MgB$_2$GeO$_6$ [R-3], biaxially strained by +4.5% in the (11-20) plane / DFT-LDA / V/N: 9 Å3/atom
AlGaInN$_3$ [P3m1], biaxially strained by -3% in the (11-20) plane / GGA-PBEsol / V/N: 12 Å3/atom